Simulation summary

ZrWSn2S8 [C2/m]
functional: hybrid DFT (HSE06)
formation energy: -0.7 eV/atom

hexagonal Sc₃IrRh₂Ga₃ [P6̄2m]
functional: DFT (r2SCAN)
resistivity from phonons at 300 K (in the basal plane): 46.29 μΩ cm
resistivity from phonons at 300 K (along c): 26.91 μΩ cm
electron-phonon coupling constant λ: 0.500
electrons' mean free path at 300 K: 6.079 nm

monoclinic CsRb₃Tl₂Ag₂Te₄ [Pm]
functional: PBE0-1/3
remark: without LO-TO splitting
highest zone-center phonon frequency: 138 cm-1

Mg6HfO8 [Fm-3m]
functional: DFT (PBEsol)
bulk modulus: 131 GPa